Simulation summary

GaN (P63mc) with Te on 1.39% of the N sites (6.1×10²⁰ cm⁻³), periodic array of neutral dopants, at the undoped r2SCAN lattice, no spin-orbit coupling by r2SCAN meta-GGA (remark: the same calculation in HSE06 missed its lab check) -> computed energy gap change of the dopant-free host with an equal number of excess electrons in a homogeneous neutralizing background -0.012 eV, absorption-edge upshift ΔE (undoped host + jellium, same electron concentration n) 1.079 eV, m*_opt (undoped host + jellium, same electron concentration) 0.370 m_0, unscreened Drude plasma energy with the dopants replaced by jellium at the same free-electron density 1.51 eV
Si₃Ge in the P-4m2 structure with 4.17% Sb occupancy of the Si sublattice (1.5×10²¹ cm⁻³), ordered alloy, periodic array of neutral dopants, site beside 2 Si and 2 Ge, at the undoped r2SCAN lattice, site symmetry mm2, no spin-orbit coupling by r2SCAN meta-GGA (remark: the same calculation in HSE06 missed its lab check; another form is close in energy, and other methods may prefer it) -> computed energy gap change of the dopant-free host with an equal number of excess electrons in a homogeneous neutralizing background -0.006 eV
monoclinic Ga₂O₃ (β phase, C2/m) with a substitutional Ge density of 9.5×10²⁰/cm³ (2.5% of the Ga lattice sites), ordered neutral dopants, site CN = 4 (O neighbors), undoped-host lattice (r2SCAN), site sym. m, w/o SOC by TASK on r2SCAN geometries (remark: the same calculation in HSE06 missed its lab check; another form is close in energy, and other methods may prefer it) -> computed energy gap change of the dopant-free host with an equal number of excess electrons in a homogeneous neutralizing background -0.034 eV, absorption-edge upshift ΔE (undoped host + jellium, same electron concentration n) 0.953 eV, m*_opt (undoped host + jellium, same electron concentration) 0.437 m_0, unscreened Drude plasma energy with the dopants replaced by jellium at the same free-electron density 1.73 eV
crystalline germanium (Fd-3m) with 6.8×10²⁰ cm⁻³ of tellurium impurities occupying 1.56% of the lattice sites, periodic dopants in charge state q = 0, undoped lattice parameters from r2SCAN, w/o SOC, CB edge taken as Ec(L) by TASK on r2SCAN geometries (remark: the same calculation in HSE06 missed its lab check; the band edge that is followed isn't the host's outermost in this method) -> computed energy gap change of the dopant-free host with an equal number of excess electrons in a homogeneous neutralizing background -0.024 eV
In-site-doped InAs (F-43m) with 5.6×10²⁰ Zn atoms per cm³ (3.12% of that sublattice), ordered doping with neutral centers, lattice parameters constrained to undoped r2SCAN+rVV10 values, excluding spin-orbit coupling by TASK on r2SCAN geometries (remark: the same calculation in HSE06 missed its lab check) -> computed Eg(charged) − Eg(neutral) for the undoped host with as many holes in jellium 0.012 eV, blue shift of the absorption edge of the undoped host at the same hole concentration in jellium 0.376 eV, optical effective mass of the undoped host with the same number of holes in a jellium background 0.462 m_0, ħω_p (unscreened, undoped host with jellium background, equal hole density) 1.29 eV
Ge-site-doped SiGe (F-43m) with 3.7×10²⁰ Ga atoms per cm³ (1.56% of that sublattice), ordered alloy phase, periodic dopants in the neutral charge state, undoped r2SCAN lattice vectors, spin-orbit effects omitted by LAK on r2SCAN geometries (remark: the same calculation in HSE06 missed its lab check) -> computed Eg(charged) − Eg(neutral) for the undoped host with as many holes in jellium 0.007 eV, optical effective mass of the undoped host with the same number of holes in a jellium background 0.314 m_0, ħω_p (unscreened, undoped host with jellium background, equal hole density) 1.27 eV
GaN in the P63mc structure containing 9.2×10²⁰ selenium impurities per cubic centimeter on 2.08% of the nitrogen lattice positions, periodic neutral impurities, r2SCAN lattice of the undoped host, spin-orbit coupling neglected by TASK on r2SCAN geometries (remark: the same calculation in HSE06 missed its lab check) -> computed energy gap change of the dopant-free host with an equal number of excess electrons in a homogeneous neutralizing background -0.034 eV, absorption-edge upshift ΔE (undoped host + jellium, same electron concentration n) 1.285 eV, m*_opt (undoped host + jellium, same electron concentration) 0.405 m_0, unscreened Drude plasma energy with the dopants replaced by jellium at the same free-electron density 1.76 eV
InGaZnO4 (R3m) with Si on 25% of the In sites (3.1×10²¹ cm⁻³), crystal with Ga and Zn in separate layers, periodic array of neutral dopants, at the undoped r2SCAN lattice, no spin-orbit coupling by TASK on r2SCAN geometries (remark: the same calculation in HSE06 missed its lab check) -> computed energy gap change of the dopant-free host with an equal number of excess electrons in a homogeneous neutralizing background -0.074 eV, absorption-edge upshift ΔE (undoped host + jellium, same electron concentration n) 1.866 eV, m*_opt (undoped host + jellium, same electron concentration) 0.649 m_0, unscreened Drude plasma energy with the dopants replaced by jellium at the same free-electron density 2.55 eV